{"compound": "aminated m-HfO2(001) slab carrying bridge-bonded NH2 (3.8 nm⁻²) and bridge-bonded OH (3.8 nm⁻²)", "system": "reaction MoO2Cl2 → MoO2Cl(H)* + Cl* (addition of the surface's O-H to its oxo ligand, with what it took from the surface in brackets, in which further bonds part too), 1.06 nm² supercell", "method": "r2SCAN+rVV10", "remark": "this method missed its lab check on barriers; a lower path may exist; the saddle may be that of another motion; the slab has a lower form", "activation barrier from the adsorbed state [eV]": 1.23, "ETS relative to the separated reactants [eV]": -0.69}